{"compound": "Ca8Pt", "space_group": "Fm-3m", "method": "r²SCAN", "shear modulus G [GPa]": 10, "Young's modulus of elasticity [GPa]": 25}
{"compound": "K2O4PdZn2", "space_group": "Pbam", "method": "r²SCAN", "ρ [g/cm^3]": 3.77, "formation energy with respect to competing phases [meV per atom]": 125, "atomisation energy per atom [eV per atom]": 3.50}